{"formula": "orthorhombic La1 Se3 Y1", "sg": "Pnma, no. 62", "xc": "PET-OMat-S+D3(BJ) (machine-learned potential)", "formation energy per atom [eV atom⁻¹]": -2.0}
{"formula": "orthorhombic tin(II) telluride", "sg": "Pnma, no. 62", "case": "at 4 GPa", "experiment": "SnTe (cubic, Fm-3m) at ambient pressure: density 6.45 g/cm³", "xc": "r2SCAN+rVV10", "unit-cell parameter a [angstrom]": 11.85, "b [angstrom]": 4.322, "lattice parameter c [angstrom]": 4.483, "density ρ [g/cm³]": 7.127, "mean NN distance [angstrom]": 2.915, "shortest center-to-vertex distance in the Sn coordination polyhedron [angstrom]": 2.915}